Simulation summary

rubidium bismuth protactinium oxide (Rb3Bi2PaO9) (space group No. 164) by r²SCAN => valence-band hole effective mass within the ab plane 2.7 mₑ, hole eff. mass (c direction) 6.7 mₑ
Zn2NiSeO6 (space group C2/c) by r²SCAN+U => hole effective mass along the b axis 2.0 mₑ, mh* at 6° from [10−1] 2.3 mₑ, mh* at 27° from [101] 8.1 mₑ